Calculated properties

r2SCAN+U+rVV10 run on Fe₂TeCl₂ (space group I4̄m2) finished: net spin moment = 0.00 μB/atom
DFT (r2SCAN) run on Ti₂Cd₅Al₂B₂ (space group P6̄m2) finished: formation energy from the elements = -0.35 eV per atom